Calculated properties

formula; case; method; remark; result
a-InGaZnO4 obtained at a quenching rate of 270 K ps⁻¹; Zn atom (bonded to 4 O at 1.87 to 2.03 Å), defect-free, quenched sample 1; r2SCAN with semicore states; "such values missed their lab check; a learned potential made the glass"; ⁶⁷Zn quadrupole coupling C_Q (eQV_zz/h) 22.4 MHz
In-Ga-Zn oxide (amorphous, 1:1:2 metal atomic ratio); "Zn atom (bonded to 4 O; 3.76 Å from the defect) at interstitial H (charge -1; as a hydroxyl; nearest metals Ga at 2.5 Å, In at 2.7 Å, Ga at 2.8 Å, In at 3.0 Å and Zn at 3.1 Å)"; r2SCAN meta-GGA; "such values missed their lab check; a learned potential made the glass; the structure isn't a minimum in HSE06; metals trap two of the electrons, and in HSE06 such forms are almost never as stable as charge +1; includes a lasting rearrangement of the glass"; "⁶⁷Zn quadrupole coupling C_Q (eQV_zz/h) 17.3 MHz; EFG tensor asymmetry 0.42"
amorphous GaZnO_x (Ga/Zn = 1/1); "Zn atom (bonded to 4 O; 3.32 Å from the defect) at an O vacancy holding one H (charge -1; as H on metal; the missing O was bonded to 2 Ga and 1 Zn; nearest metals Ga at 1.9 Å, Zn at 1.9 Å, Ga at 2.4 Å, Zn at 3.2 Å and Ga at 3.3 Å)"; HSE06 on r2SCAN geometries; "such values missed their lab check; a learned potential made the glass; metals trap two of the electrons, and in HSE06 such forms are almost never as stable as charge +1"; ⁶⁷Zn quadrupole coupling C_Q (eQV_zz/h) -27.6 MHz
In-Ga-Zn oxide (amorphous, 5:1:6 metal atomic ratio); "Zn atom (bonded to 5 O; 3.56 Å from the defect) at interstitial H (charge +1; as a hydroxyl; nearest metals In at 2.5 Å, In at 2.7 Å, In at 2.7 Å, Zn at 2.8 Å and Zn at 3.0 Å)"; HSE06 on r2SCAN geometries; "such values missed their lab check; a learned potential made the glass"; ⁶⁷Zn quadrupole coupling C_Q (eQV_zz/h) 14.5 MHz
amorphous In-Ga-Zn oxide (In:Ga:Zn = 5:1:3); "Zn atom (neighbours O at 1.98, 1.99 and 1.99 Å; H at 1.63 Å; nearest metal Zn at 2.86 Å; 1.63 Å from the defect) at interstitial H (charge -1; as H on metal; nearest metals Zn at 1.6 Å, Zn at 1.7 Å, Zn at 2.9 Å, In at 2.9 Å and Ga at 3.0 Å)"; LAK on r2SCAN geometries; "such values missed their lab check; a learned potential made the glass; usually not the lowest form at this charge"; "⁶⁷Zn quadrupole coupling C_Q (eQV_zz/h) -8.5 MHz; EFG tensor asymmetry 0.27"
In-Ga-Zn oxide (amorphous, 1:3:6 metal atomic ratio); Zn atom (bonded to 4 O at 1.91 to 2.05 Å) (the higher in coupling of 2 such), defect-free, quenched sample 4; LAK on r2SCAN geometries; "such values missed their lab check; a learned potential made the glass"; ⁶⁷Zn quadrupole coupling C_Q (eQV_zz/h) 34.6 MHz
amorphous In-Ga-Zn oxide (In:Ga:Zn = 1:2:1); "Zn atom (bonded to 4 O; 3.80 Å from the defect) at an O vacancy holding two H (charge +2; as one H on metal and a hydroxyl; the missing O was bonded to 1 In, 2 Ga and 1 Zn; nearest metals Ga at 1.7 Å, Ga at 2.2 Å, In at 2.4 Å, Zn at 2.5 Å and Zn at 3.6 Å)"; r2SCAN meta-GGA; "such values missed their lab check; a learned potential made the glass; the sign means little, as η is near 1"; "⁶⁷Zn quadrupole coupling C_Q (eQV_zz/h) 16.5 MHz; EFG tensor asymmetry 0.90"
amorphous InZnO_x (In/Zn = 1/5); "Zn atom (bonded to 4 O; 3.83 Å from the defect) at an O vacancy (charge +2; the missing O was bonded to 4 Zn; nearest metals Zn at 1.9 Å, Zn at 2.0 Å, Zn at 2.1 Å, Zn at 2.5 Å and Zn at 2.9 Å)"; r2SCAN meta-GGA; "such values missed their lab check; a learned potential made the glass"; "⁶⁷Zn quadrupole coupling C_Q (eQV_zz/h) -17.4 MHz; EFG tensor asymmetry 0.51"
amorphous InZnO_x (In/Zn = 1/3); "Zn atom (bonded to 4 O; 3.63 Å from the defect) at an O vacancy holding two H (charge +2; as one H on metal and a hydroxyl; the missing O was bonded to 1 In and 3 Zn; nearest metals Zn at 2.0 Å, Zn at 2.3 Å, Zn at 2.4 Å, In at 2.4 Å and Zn at 3.2 Å)"; LAK on r2SCAN geometries; "such values missed their lab check; a learned potential made the glass"; ⁶⁷Zn quadrupole coupling C_Q (eQV_zz/h) -17.8 MHz
In-Ga-Zn oxide (amorphous, 3:1:2 metal atomic ratio); Zn atom (bonded to 4 O at 1.96 to 2.08 Å), defect-free, quenched sample 3; LAK on r2SCAN geometries; "such values missed their lab check; a learned potential made the glass"; ⁶⁷Zn quadrupole coupling C_Q (eQV_zz/h) 16.6 MHz
amorphous InZnO_x (In/Zn = 1/2); "Zn atom (bonded to 4 O; 3.98 Å from the defect) at an O vacancy holding two H (charge +2; as one H on metal and a hydroxyl; the missing O was bonded to 2 In and 2 Zn; nearest metals Zn at 2.0 Å, In at 2.1 Å, In at 2.6 Å, Zn at 3.0 Å and Zn at 3.0 Å)"; LAK on r2SCAN geometries; "such values missed their lab check; a learned potential made the glass"; ⁶⁷Zn quadrupole coupling C_Q (eQV_zz/h) 25.9 MHz
In-Ga-Zn oxide (amorphous, 1:1:4 metal atomic ratio); "Zn atom (bonded to 4 O; 3.25 Å from the defect) at an O vacancy (charge +2; the missing O was bonded to 1 In, 1 Ga and 1 Zn; nearest metals Ga at 1.9 Å, In at 2.1 Å, Zn at 2.3 Å, Zn at 3.2 Å and Zn at 3.3 Å)"; r2SCAN meta-GGA; "such values missed their lab check; a learned potential made the glass; includes a lasting rearrangement of the glass"; "⁶⁷Zn quadrupole coupling C_Q (eQV_zz/h) 16.5 MHz; EFG tensor asymmetry 0.69"
In-Ga-Zn oxide (amorphous, 2:1:1 metal atomic ratio); Zn atom (bonded to 4 O at 1.94 to 2.11 Å), defect-free, quenched sample 1; HSE06 on r2SCAN geometries; "such values missed their lab check; a learned potential made the glass"; ⁶⁷Zn quadrupole coupling C_Q (eQV_zz/h) 31.5 MHz
amorphous GaZnO_x (Ga/Zn = 1/2); "Zn atom (bonded to 3 O; 2.13 Å from the defect) at an O vacancy (charge +2; the missing O was bonded to 1 Ga and 2 Zn; nearest metals Zn at 2.1 Å, Ga at 2.5 Å, Zn at 2.5 Å, Ga at 2.6 Å and Ga at 3.7 Å)"; HSE06 on r2SCAN geometries; "such values missed their lab check; a learned potential made the glass"; ⁶⁷Zn quadrupole coupling C_Q (eQV_zz/h) 55.1 MHz
amorphous GaZnO_x (Ga/Zn = 2/1); "Zn atom (bonded to 4 O; 2.88 Å from the defect) at interstitial H (charge +1; as a hydroxyl; nearest metals Zn at 2.2 Å, Zn at 2.4 Å, Zn at 2.5 Å, Ga at 2.7 Å and Zn at 2.9 Å)"; HSE06 on r2SCAN geometries; "such values missed their lab check; a learned potential made the glass; the sign means little, as η is near 1"; ⁶⁷Zn quadrupole coupling C_Q (eQV_zz/h) 13.3 MHz
In-Ga-Zn oxide (amorphous, 1:3:2 metal atomic ratio); "Zn atom (bonded to 4 O; 2.93 Å from the defect) at an O vacancy (charge +2; the missing O was bonded to 3 Ga; nearest metals Ga at 2.3 Å, Ga at 2.6 Å, Ga at 2.8 Å, Ga at 2.8 Å and Zn at 2.9 Å)"; HSE06 on r2SCAN geometries; "such values missed their lab check; a learned potential made the glass"; ⁶⁷Zn quadrupole coupling C_Q (eQV_zz/h) 28.4 MHz